Calculated properties

crystal  system  method  remark  result
the gas-phase oxidative addition Ir(CH2CHCH2)(CO)3 + Si2H6 → Ir(CH2CHCH2)(SiH3)2(CO)3  -  PW6B95-D3(BJ)//ωB97X-D3(BJ)  the same calculation in ωB97M-V missed its lab check on transition metals' reaction enthalpies  Δ_rH(298 K) -70.8 kJ/mol
metathesis reaction In(CH₃)₃ + AlCl₃ → In(CH₃)₂Cl + Al(CH₃)Cl₂ in the gas phase  -  PW6B95-D3(BJ)//ωB97X-D3(BJ)  not checked against measurements  Δ_rH(298 K) -28.4 kJ/mol
gas-phase reaction SiH(NMe2)3 + H2O → Si(NMe2)3(OH) + H2  -  r2SCAN-D4//PBE0-D3(BJ)  -  ΔH_rxn at 298 K -108.7 kJ/mol
oxidative addition Pt(CH₃)₂(g) + CH₃OH(g) → PtH(CH₃O)(CH₃)₂(g)  -  PW6B95-D3(BJ)//ωB97X-D3(BJ)  the same calculation in ωB97M-V missed its lab check on transition metals' reaction enthalpies  Δ_rH(298 K) 7.1 kJ/mol
metathesis reaction AlF₃ + AlCl₃ → AlClF₂ + AlCl₂F in the gas phase  -  CCSD(T)//ωB97X-D3(BJ)  not checked against measurements  Δ_rH(298 K) -0.2 kJ/mol
insertion reaction HfI₄ + SiCl₂ → Hf(SiCl₂I)I₃ in the gas phase  -  PBE0-D3(BJ)//ωB97X-D3(BJ)  the same calculation in ωB97M-V missed its lab check on transition metals' reaction enthalpies; the bond is only partly broken in the product  Δ_rH(298 K) -76.4 kJ/mol
gas-phase reaction CO2 → CO + O  -  ωB97M-V//PBE0-D3(BJ)  not checked against measurements  Δ_rH(298 K) 531.0 kJ/mol
gas-phase reaction Hf(CH3O)(MeCp)2(CH3) → Hf(CH3O)(MeCp)2 + CH3  -  optB88-vdW//PBE0-D3(BJ)  not checked against measurements  Δ_rH(298 K) 268.1 kJ/mol
the gas-phase ligand exchange InCl3 + BH3 → InHCl2 + BH2Cl  -  PW6B95-D3(BJ)//ωB97X-D3(BJ)  not checked against measurements  Δ_rH(298 K) -12.9 kJ/mol
gas-phase reaction VO(OiPr)3 + H2O → VO(OH)(OiPr)2 + iPrOH  -  PBE0-D3(BJ)  not checked against measurements  ΔH_rxn at 298 K 19.0 kJ/mol; reaction entropy at a temperature of 298 K and a pressure of 1 bar 48 J/(mol K)
gas-phase reaction WO2F2 + SiH4 → WO2HF + SiH3F  -  ωB97M(2)//PBE0-D3(BJ)  not checked against measurements  ΔH_rxn at 298 K 2.2 kJ/mol
vapor-phase exchange reaction of RuCl₄ with SiH₃N(CH₃)₂ yielding Ru(N(CH₃)₂)Cl₃ and SiH₃Cl  -  PBE0-D3(BJ)//ωB97X-D3(BJ)  not checked against measurements; a ground state's spin is unsure  Δ_rH(298 K) -84.5 kJ/mol
gas-phase reaction PtHMe(cod) → Pt(cod) + CH4  cod: 1,5-cyclooctadiene  ωB97M-V//PBE0-D3(BJ)  not checked against measurements  ΔH_rxn at 298 K 168.1 kJ/mol; reaction free energy at 298 K and 1 bar 123 kJ/mol; reaction free energy at 500 K and 1 bar 94 kJ/mol; reaction free energy at 700 K and 1 bar 66 kJ/mol
insertion reaction Nb(CH₃)₃Cl₂ + SiH₂ → Nb(SiH₂CH₃)(CH₃)₂Cl₂ in the gas phase  -  PBE0-D3(BJ)//ωB97X-D3(BJ)  the same calculation in ωB97M-V missed its lab check on transition metals' reaction enthalpies  Δ_rH(298 K) -257.7 kJ/mol
the gas-phase ligand exchange Ir(acac)(CO)2 + SiH3N(CH3)2 → Ir(N(CH3)2)(CO)2 + SiH3OC(CH3)(CHC(CH3)(O))  acac: acetylacetonate  PBE0-D3(BJ)//ωB97X-D3(BJ)  not checked against measurements  Δ_rH(298 K) 125.5 kJ/mol
the gas-phase reaction NHCHCHNH → NHCHCNH + H  -  r2SCAN+rVV10//PBE0-D3(BJ)  not checked against measurements  Δ_rH(298 K) 363.3 kJ/mol
gas-phase reaction Hf(iPr)4 → HfH(iPr)3 + propene  -  ωB97M(2)//PBE0-D3(BJ)  not checked against measurements  ΔH_rxn at 298 K 111.5 kJ/mol
oxidative addition IrCl(CO)₂(g) + SiH₂Cl₂(g) → IrH(SiHCl₂)Cl(CO)₂(g)  -  PW6B95-D3(BJ)//ωB97X-D3(BJ)  the same calculation in ωB97M-V missed its lab check on transition metals' reaction enthalpies  Δ_rH(298 K) -119.6 kJ/mol
gas-phase reaction MoOBr4 + H2 → Mo(O)HBr3 + HBr  -  r2SCAN-D4//PBE0-D3(BJ)  not checked against measurements  ΔH_rxn at 298 K 57.3 kJ/mol
gas-phase reaction CH3CH(OH)CH2NCH2 → CH2CHCH2NCH2 + H2O  -  RPBE//PBE0-D3(BJ)  not checked against measurements  Δ_rH(298 K) 43.6 kJ/mol
gas-phase reaction Ru(cymene) + Si(OH)4 → RuH(OSi(OH)3)(cymene)  second reactant: a molecular model of a silanol, in a model with no Si-H; surface modeled: silica; cymene: p-cymene  ωB97M-V//ωB97X-D3(BJ) (ωB97X-V for some structures)  not checked against measurements  Δ_rH(298 K) -179.5 kJ/mol; Gibbs free energy of the products relative to the reactants at 100 °C and 1 bar -102.0 kJ/mol; Gibbs free energy of the products relative to the reactants at 200 °C and 1 bar -80.0 kJ/mol; Gibbs free energy of the products relative to the reactants at 300 °C and 1 bar -57.9 kJ/mol; Gibbs free energy of the products relative to the reactants at 400 °C and 1 bar -35.8 kJ/mol
gas-phase silylation RuCp2 + SiH4 → Ru(SiH3)Cp + CpH  -  ωB97M-V//ωB97X-D3(BJ)  not checked against measurements  Δ_rH(298 K) 328.9 kJ/mol; Gibbs free energy of the products relative to the reactants at 100 °C and 1 bar 299.8 kJ/mol; Gibbs free energy of the products relative to the reactants at 200 °C and 1 bar 292.2 kJ/mol; Gibbs free energy of the products relative to the reactants at 300 °C and 1 bar 284.5 kJ/mol; Gibbs free energy of the products relative to the reactants at 400 °C and 1 bar 276.9 kJ/mol
the gas-phase abstraction MoCl4 + CH3 → MoCl3 + CH3Cl  -  ωB97M-V//ωB97X-D3(BJ)  this method missed its lab check on transition metals' reaction enthalpies  Δ_rH(298 K) -34.2 kJ/mol; Gibbs free energy of the products relative to the reactants at 100 °C and 1 bar -38.6 kJ/mol; Gibbs free energy of the products relative to the reactants at 200 °C and 1 bar -39.5 kJ/mol; Gibbs free energy of the products relative to the reactants at 300 °C and 1 bar -40.2 kJ/mol; Gibbs free energy of the products relative to the reactants at 400 °C and 1 bar -40.7 kJ/mol
gas-phase abstraction reaction of H atoms with NbBr₅ to give NbBr₄ and HBr  -  ωB97M-V//ωB97X-D3(BJ)  this method missed its lab check on transition metals' reaction enthalpies  Δ_rH(298 K) -179.3 kJ/mol; Gibbs free energy of the products relative to the reactants at 100 °C and 1 bar -199.8 kJ/mol; Gibbs free energy of the products relative to the reactants at 200 °C and 1 bar -204.6 kJ/mol; Gibbs free energy of the products relative to the reactants at 300 °C and 1 bar -209.0 kJ/mol; Gibbs free energy of the products relative to the reactants at 400 °C and 1 bar -213.2 kJ/mol
gas-phase formation of Ta(SiH₃)Br₄ and HBr from TaBr₅ and SiH₄ by silylation  -  PBE0-D3(BJ)//ωB97X-D3(BJ)  not checked against measurements  Δ_rH(298 K) 106.8 kJ/mol
metathesis reaction SiH₂I₂ + SiH₃N(CH₃)₂ → SiHI₂N(CH₃)₂ + SiH₄ in the gas phase  -  PW6B95-D3(BJ)//ωB97X-D3(BJ)  not checked against measurements  Δ_rH(298 K) -28.7 kJ/mol
gas-phase formation of Sc(SiHCl₂)Br₂ and HBr from ScBr₃ and SiH₂Cl₂ by silylation  -  ωB97M-V//ωB97X-D3(BJ)  not checked against measurements  Δ_rH(298 K) 151.1 kJ/mol; Gibbs free energy of the products relative to the reactants at 100 °C and 1 bar 152.5 kJ/mol; Gibbs free energy of the products relative to the reactants at 200 °C and 1 bar 153.1 kJ/mol; Gibbs free energy of the products relative to the reactants at 300 °C and 1 bar 153.7 kJ/mol; Gibbs free energy of the products relative to the reactants at 400 °C and 1 bar 154.3 kJ/mol
the gas-phase reaction CH2CHCHCCCH2 → CH2CCCHCCH + H2  -  ωB97M-V//PBE0-D3(BJ)  not checked against measurements  Δ_rH(298 K) 191.2 kJ/mol
the gas-phase reaction TaCl5 + H2O → TaCl4(OH) + HCl  -  ωB97M(2)//PBE0-D3(BJ)  not checked against measurements  ΔH_rxn at 298 K -7.9 kJ/mol
the gas-phase oxidative addition CuI + H2 → CuH2I  -  ωB97M-V//ωB97X-D3(BJ)  this method missed its lab check on transition metals' reaction enthalpies; a species has a lower, rearranged form; the path may end in a higher isomer of the product; a species is a high-lying triplet, not what would really form  Δ_rH(298 K) 260.2 kJ/mol; Gibbs free energy of the products relative to the reactants at 100 °C and 1 bar 289.2 kJ/mol; Gibbs free energy of the products relative to the reactants at 200 °C and 1 bar 297.2 kJ/mol; Gibbs free energy of the products relative to the reactants at 300 °C and 1 bar 305.0 kJ/mol; Gibbs free energy of the products relative to the reactants at 400 °C and 1 bar 312.9 kJ/mol
the gas-phase reaction TaF4(OtBu) → TaF4(OH) + Me2C=CH2  -  ωB97M(2)//PBE0-D3(BJ)  not checked against measurements  ΔH_rxn at 298 K 92.7 kJ/mol
the gas-phase abstraction NbF5 + H → NbF4 + HF  -  CCSD(T)//ωB97X-D3(BJ)  the same calculation in ωB97M-V missed its lab check on transition metals' reaction enthalpies  Δ_rH(298 K) -51.4 kJ/mol